Simulation summary

| Crystal | Space group | System | Theory | Remark | Substitution energy [eV] |
|---|---|---|---|---|---|
| SnGe5Si2 | #156 | substitutional Sb on the Sn site, 1 in 4 | PET-OMAD-S (machine-learned potential) | - | 0.30 |
| GeBi2Sb2Te7 | #156 | substitutional As on the Te site (site 5 of 7), 1 in 21 | PET-OMat-S (machine-learned potential) | doubtful: it includes the strain energy of another functional's geometry | 0.69 |